Simulation summary

According to mBEEF, WZn12 [Im-3] has a calculated bandgap energy of 0.00 eV.

According to r2SCAN, MgCoAu2B [P4/mmm] has a calculated bandgap energy of 0.00 eV.

According to HSE06, Hg3Pb2S2Te3 [Cm] (on the lattice of Cd2Hg3S2Te3) has a calculated bandgap energy of 0.94 eV.

According to LDA, Ru6Ag6CuNi3 [Fmm2] has a calculated bandgap energy of 0.00 eV.

At the r2SCAN level, ReTi2S2Se4 [P3m1] shows a calculated bandgap energy of 0.00 eV.

According to CAM-B3LYP, Cd2Sn2PSb3 [C2] has a calculated bandgap energy of 2.30 eV.

At the AM05 level, Pb3In2Zn2P4 [P-3m1] (on the lattice of Pb3Ag2Zn2P4) shows a calculated bandgap energy of 0.00 eV.

At the HSE06 level, Pb3Ti2O5F4 [I4/mmm] (at 4 GPa) shows a calculated bandgap energy of 3.12 eV.

At the HSE06@PBE level, HfGeO4 [P-4m2] shows a calculated bandgap energy of 2.69 eV.

At the r2SCAN level, Fe7Ni3 [C2/m] (+2% uniaxial strain along [001], other dimensions held) shows a calculated bandgap energy of 0.00 eV.

At the GW (G0W0@r2SCAN) level, Ba2SrWS6 [C2/m] shows a calculated bandgap energy of 1.27 eV.

At the LDA level, L12 PtNi3 [Pm-3m] shows a calculated bandgap energy of 0.00 eV.

According to r2SCAN+D3(BJ)-ATM, RbCl [R3m] has a calculated bandgap energy of 5.46 eV. As measured, RbCl (NaCl type, Fm-3m) has a band gap of 8.2 eV.

At the HSE06 level, MgCd2Sn2O5 [Cm] shows a calculated bandgap energy of 1.53 eV.

According to HSE06+D3(BJ), 1T-ZrTe2 (-0.8% uniaxial strain along [1-100]) has a calculated bandgap energy of 0.00 eV.

At the HSE06 level, Ca3Al2P4 [C2/c] shows a calculated bandgap energy of 1.94 eV.